Calculated properties

| Formula | Symmetry | Case | Method | Remark | Result |
|---|---|---|---|---|---|
| Ta3VO10 | Pm | N substituting for O (site 6 of 10), 5% N | DFT (PBE) | - | net μ$_{spin}$ per cell 1.001 Bohr magnetons; maximum spin magnetic moment on a single atom 0.524 Bohr magnetons |
| willemite-II Si$_3$N$_4$ | No. 220 | $\mathrm{V_{Si}}$ (q = 0) defect, 28-atom simulation cell | DFT (PBEsol) | - | net μ$_{spin}$ per cell 4 Bohr magnetons; maximum spin magnetic moment on a single atom 0.435 Bohr magnetons |
| In$_5$P$_2$AsSb$_2$ | No. 8 | $\mathrm{V_{In}}$ (q = 0) defect (next to 1 P and 3 Sb), 30-atom simulation cell | HSE06+D3(BJ)-ATM | doubtful | net μ$_{spin}$ per cell 1 Bohr magnetons; maximum spin magnetic moment on a single atom 0.185 Bohr magnetons |
| Na4AsBr | No. 139 | tellurium-for-bromine substitution, on 1 of 4 sublattice sites | DFT (PBE) | doubtful | net μ$_{spin}$ per cell 0.407 Bohr magnetons; maximum spin magnetic moment on a single atom 0.049 Bohr magnetons |
| TiSr$_2$O$_4$ | No. 71 | $\mathrm{V_{O}}$ (q = 0) defect (site 3 of 3), (100)-oriented, in-plane biaxial strain of -0.75%, supercell size 35 atoms | DFT (r2SCAN) | doubtful: the moment doesn't fit the electron count, so bands are partly filled on this k-mesh | net μ$_{spin}$ per cell 1.778 Bohr magnetons; maximum spin magnetic moment on a single atom 0.163 Bohr magnetons |
| BiPO$_5$ | No. 9 | $\mathrm{Ge_{Bi}}$ defect, substitution level 1/6 | DFT (r2SCAN) | - | net μ$_{spin}$ per cell 1 Bohr magnetons; maximum spin magnetic moment on a single atom 0.124 Bohr magnetons |
| KBe2BO3F2 | R32 | Zn substituting for B, 1 in 4 | DFT (r2SCAN) | - | net μ$_{spin}$ per cell 1 Bohr magnetons; maximum spin magnetic moment on a single atom 0.296 Bohr magnetons |
| Al$_2$NP | No. 160 | $\mathrm{P_{Al}}$ (q = 0) defect (4-fold site), 28-atom simulation cell | DFT (r2SCAN) | doubtful | net μ$_{spin}$ per cell 0.145 Bohr magnetons; maximum spin magnetic moment on a single atom 0.004 Bohr magnetons |
| Al$_2$PAs | No. 156 | $\mathrm{Ge_{Al}}$ defect (site 3 of 6), substitution level 1/24 | SCAN | doubtful: the moment doesn't fit the electron count, so bands are partly filled on this k-mesh | net μ$_{spin}$ per cell 0.556 Bohr magnetons; maximum spin magnetic moment on a single atom 0.072 Bohr magnetons |
| zinc-blende CdTe | No. 216 | $\mathrm{Cd_{Te}}$ (q = 0) defect, 32-atom simulation cell | DFT (r2SCAN) | doubtful | net μ$_{spin}$ per cell 2 Bohr magnetons |
| AlSb | No. 156 | $\mathrm{Al_{Sb}}$ (q = 0) defect, (0001)-oriented, in-plane biaxial strain of +1%, supercell size 36 atoms | SCAN | doubtful: the moment doesn't fit the electron count, so bands are partly filled on this k-mesh | net μ$_{spin}$ per cell 0.751 Bohr magnetons; maximum spin magnetic moment on a single atom 0.054 Bohr magnetons |
| NbNaSe$_2$ | No. 194 | $\mathrm{Ba_{Na}}$ defect, biaxial ε$_∥$ = +1.2% on (0001), 25% Ba | DFT (PBEsol) | doubtful: the moment doesn't fit the electron count, so bands are partly filled on this k-mesh | net μ$_{spin}$ per cell 0.625 Bohr magnetons; maximum spin magnetic moment on a single atom 0.239 Bohr magnetons |
| In3GaSe3S | P3m1 | Hg substituting for Ga, 1 in 4 | PBE+D3(BJ) | doubtful: the moment doesn't fit the electron count, so bands are partly filled on this k-mesh | net μ$_{spin}$ per cell 0.556 Bohr magnetons; maximum spin magnetic moment on a single atom 0.033 Bohr magnetons |
| MgSnO2 | Pm | In substituting for Sn (site 2 of 3), 1 in 6 | r2SCAN+D3(BJ) | - | net μ$_{spin}$ per cell 1 Bohr magnetons; maximum spin magnetic moment on a single atom 0.235 Bohr magnetons |
| MnCd$_4$Te$_5$ | No. 82 | $\mathrm{Cd_{Te}}$ (q = 0) defect (next to 4 Cd), 30-atom simulation cell | hybrid DFT (HSE06) | - | net μ$_{spin}$ per cell 13 Bohr magnetons; maximum spin magnetic moment on a single atom 4.416 Bohr magnetons |
| AuLiS | No. 70 | $\mathrm{Bi_{S}}$ defect, substitution level 1/8 | DFT (PBE) | doubtful | net μ$_{spin}$ per cell 0.111 Bohr magnetons; maximum spin magnetic moment on a single atom 0.034 Bohr magnetons |
| YLa$_3$O$_6$ | No. 8 | $\mathrm{N_{O}}$ defect (site 5 of 6), 16.7% N-doped | mBJ | - | net μ$_{spin}$ per cell 1 Bohr magnetons; maximum spin magnetic moment on a single atom 0.554 Bohr magnetons |
| AlInO$_3$ | No. 155 | $\mathrm{Sn_{In}}$ defect, 25% Sn-doped | TASK | doubtful: the moment doesn't fit the electron count, so bands are partly filled on this k-mesh | net μ$_{spin}$ per cell 0.875 Bohr magnetons; maximum spin magnetic moment on a single atom 0.310 Bohr magnetons |
| NaLi7O4 | P-43m | Cd substituting for Na, 1 in 4 | PBE+D3 | - | net μ$_{spin}$ per cell 1 Bohr magnetons; maximum spin magnetic moment on a single atom 0.504 Bohr magnetons |
| GeSi$_5$ | No. 156 | $\mathrm{V_{Si}}$ (q = 0) defect (site 7 of 10), 36-atom simulation cell | DFT (r2SCAN) | doubtful | net μ$_{spin}$ per cell 0.223 Bohr magnetons; maximum spin magnetic moment on a single atom 0.046 Bohr magnetons |
| Ta$_2$O$_5$ | No. 65 | $\mathrm{N_{O}}$ defect (site 3 of 3), 10% N-doped | vdW-DF-cx | - | net μ$_{spin}$ per cell 1 Bohr magnetons; maximum spin magnetic moment on a single atom 0.573 Bohr magnetons |
| sulvanite-type TaCu$_3$S$_4$ | - | $\mathrm{Cl_{S}}$ defect, 6.25% Cl-doped | DFT (PBEsol) | - | net μ$_{spin}$ per cell 0.996 Bohr magnetons; maximum spin magnetic moment on a single atom 0.357 Bohr magnetons |
| CoSb$_3$ skutterudite | - | $\mathrm{V_{Sb}}$ (q = 0) defect, 32-atom simulation cell | AM05 | doubtful: the moment doesn't fit the electron count, so bands are partly filled on this k-mesh | net μ$_{spin}$ per cell 0.824 Bohr magnetons; maximum spin magnetic moment on a single atom 0.308 Bohr magnetons |
| SnTiS$_3$Se | No. 156 | $\mathrm{Sn_{i}}$ (q = 0) defect, 24-atom simulation cell | DFT (r2SCAN) | doubtful: the moment doesn't fit the electron count, so bands are partly filled on this k-mesh | net μ$_{spin}$ per cell 1.46 Bohr magnetons; maximum spin magnetic moment on a single atom 0.462 Bohr magnetons |
| MnSe | No. 12 | $\mathrm{Se_{Mn}}$ (q = 0) defect, (11$\bar{2}$0)-oriented, in-plane biaxial strain of +2%, supercell size 36 atoms | hybrid DFT (HSE06) | doubtful | net μ$_{spin}$ per cell 3 Bohr magnetons |
| SnMg$_2$SiN$_4$ | No. 82 | $\mathrm{V_{N}}$ (q = 0) defect, 32-atom simulation cell | DFT (LDA) | doubtful: the moment doesn't fit the electron count, so bands are partly filled on this k-mesh | net μ$_{spin}$ per cell 0.868 Bohr magnetons; maximum spin magnetic moment on a single atom 0.351 Bohr magnetons |
| ZnMg$_3$O$_4$ | No. 156 | $\mathrm{Au_{Zn}}$ defect, substitution level 1/4 | mBJ | - | net μ$_{spin}$ per cell 1 Bohr magnetons; maximum spin magnetic moment on a single atom 0.346 Bohr magnetons |
| SnSi$_9$ | No. 8 | $\mathrm{V_{Si}}$ (q = 0) defect (site 6 of 9), 30-atom simulation cell | DFT (PBE) | doubtful: the moment doesn't fit the electron count, so bands are partly filled on this k-mesh | net μ$_{spin}$ per cell 0.654 Bohr magnetons; maximum spin magnetic moment on a single atom 0.068 Bohr magnetons |
| AlNa$_3$P$_2$ | No. 72 | $\mathrm{Te_{P}}$ defect, 6.25% Te-doped | hybrid DFT (HSE06) | doubtful | net μ$_{spin}$ per cell 1 Bohr magnetons |
| W$_2$SeTe$_3$ | No. 156 | $\mathrm{Ta_{W}}$ defect (next to 3 Se and 3 Te), 25% Ta-doped | DFT (PBE) | doubtful | net μ$_{spin}$ per cell 0.188 Bohr magnetons; maximum spin magnetic moment on a single atom 0.068 Bohr magnetons |
| beta-Ge$_3$N$_4$ | - | $\mathrm{C_{N}}$ defect (site 1 of 2), substitution level 1/16 | DFT (LDA) | - | net μ$_{spin}$ per cell 1 Bohr magnetons; maximum spin magnetic moment on a single atom 0.767 Bohr magnetons |
| MoSeTe | No. 187 | $\mathrm{Mo_{Se}}$ (q = 0) defect, 24-atom simulation cell | DFT (LDA) | doubtful | net μ$_{spin}$ per cell 1.999 Bohr magnetons |